We ran r²SCAN+rVV10 and r²SCAN on Ba6PtS5 (space group C2/m) and found that its vibrational frequency with the highest IR intensity is 159 1/cm, its integrated intensity of the strongest infrared absorption band is 1259 km/mol, its total integrated IR intensity is 4144 km/mol and its highest polar LO phonon frequency is 249 1/cm.
We ran r²SCAN on Be2MgP2 (space group P-3m1) and found that its vibrational frequency with the highest IR intensity is 499 1/cm, its integrated intensity of the strongest infrared absorption band is 1719 km/mol, its total integrated IR intensity is 3557 km/mol and its highest polar LO phonon frequency is 571 1/cm.
We ran r²SCAN on Cs2F4OTe (space group Cmcm) and found that its vibrational frequency with the highest IR intensity is 343 1/cm, its integrated intensity of the strongest infrared absorption band is 686 km/mol, its total integrated IR intensity is 2065 km/mol and its highest polar LO phonon frequency is 853 1/cm.
When CrLiO4Rb (space group P31c) is calculated with r²SCAN, the vibrational frequency with the highest IR intensity is 919 1/cm, the integrated intensity of the strongest infrared absorption band is 974 km/mol, the total integrated IR intensity is 3351 km/mol and the highest polar LO phonon frequency is 993 1/cm.
When Co3Cs2S4 (space group Ibam) is calculated with r²SCAN and HSE06, the vibrational frequency with the highest IR intensity is 296 1/cm, the integrated intensity of the strongest infrared absorption band is 592 km/mol, the total integrated IR intensity is 1902 km/mol and the highest polar LO phonon frequency is 348 1/cm.
When As2O2Sr2Zn3 (space group I4/mmm) is calculated with r²SCAN, the vibrational frequency with the highest IR intensity is 276 1/cm, the integrated intensity of the strongest infrared absorption band is 1593 km/mol, the total integrated IR intensity is 4802 km/mol and the highest polar LO phonon frequency is 491 1/cm.
We ran r²SCAN on CdO4S (space group Cmcm) and found that its vibrational frequency with the highest IR intensity is 1001 1/cm, its integrated intensity of the strongest infrared absorption band is 1287 km/mol, its total integrated IR intensity is 3842 km/mol and its highest polar LO phonon frequency is 1248 1/cm.
We ran r²SCAN+rVV10 and r²SCAN on AgK2Sb (space group Cmcm) and found that its vibrational frequency with the highest IR intensity is 81 1/cm, its integrated intensity of the strongest infrared absorption band is 80.6 km/mol, its total integrated IR intensity is 330 km/mol and its highest polar LO phonon frequency is 203 1/cm.